Calculated properties

Crystal; Symmetry; Method; Result
ordered Ga2.5Al0.5N2P; R3, #146; PBEsol; harmonic mean of the directional hole effective masses 0.489 m_e
AuAlSnSe4; I-4, #82; r2SCAN; "harmonic mean of the directional hole effective masses 0.297 m_e; arithmetic mean of the Voigt and Reuss shear moduli 13.54 GPa; modulus of elasticity (Hill average) 36.02 GPa; second-order elastic constant C11 48.94 GPa; second-order elastic constant C12 22.74 GPa"